Calculated properties

[transition-state theory on RPBE//r²SCAN+rVV10] clean Si(001)-2×1, strained by −3.0% in its plane, reaction PH3(g) → PH2* + H* (dissociative adsorption) at the two atoms of one dimer (bare Si and bare Si), 2.22 nm² cell (remark: r2SCAN+rVV10 missed its lab check on barriers): lg(r/s⁻¹) per free surface site, gas → TS, 1 Torr, 400 °C = 1.6, lg(r/s⁻¹) per free surface site, gas → TS, 1 Torr, 600 °C = 1.8, lg(r/s⁻¹) per free surface site, gas → TS, 1 Torr, 800 °C = 2.0, lg(r/s⁻¹) per free surface site, gas → TS, 1 Torr, 1000 °C = 2.1, log10 of the surface reaction rate constant in s⁻¹, starting from the adsorbed state, at 400 °C = 7.7, log10 of the surface reaction rate constant in s⁻¹, starting from the adsorbed state, at 600 °C = 8.8